Compound, Case, Method, Remark, Result
amorphous-phase Sc₂O₃, "one Ar atom, at one cell's bottleneck, in a ring of 4 Sc and 4 O atoms, centred 1.71 Å from the nearest atom of the undisturbed glass, closest contact Ar to O 2.35 Å", r2SCAN+rVV10, not checked against measurements; a learned potential made the glass; bonds of the glass change; a lower path may be missing, "barrier to permeation (highest point of the easiest path through the glass, relative to the free gas) 4.84 eV; barrier to diffusion (highest point of the easiest path through the glass, relative to the lowest site) 2.55 eV; zero-point correction to the barrier to permeation 0.04 eV"
amorphous SiOₓ with x = 1.75 (modelled as Si40O70), "one triplet O2 molecule, at one cell's bottleneck, in a ring of 7 Si and 7 O atoms, centred 1.99 Å from the nearest atom of the undisturbed glass, closest contact O to O 2.49 Å", r2SCAN+rVV10, not checked against measurements; the glass is a bond-switching model; the search can miss sites where the gas takes an electron or reacts, "barrier to permeation (highest point of the easiest path through the glass, relative to the free gas) 0.69 eV; barrier to diffusion (highest point of the easiest path through the glass, relative to the lowest site) 1.00 eV; zero-point correction to the barrier to permeation 0.05 eV"
amorphous-phase GeSe₂, "one N2 molecule, diffusion bottleneck in a single cell, its center 2.51 Å from the closest atom of the guest-free glass, closest contact d(N–Se) = 3.03 Å", rev-vdW-DF2 on r2SCAN+rVV10 geometries, "not checked against measurements; a learned potential made the glass; the top is approximate, as no saddle converged", "barrier to permeation (highest point of the easiest path through the glass, relative to the free gas) 0.51 eV; barrier to diffusion (highest point of the easiest path through the glass, relative to the lowest site) 0.75 eV"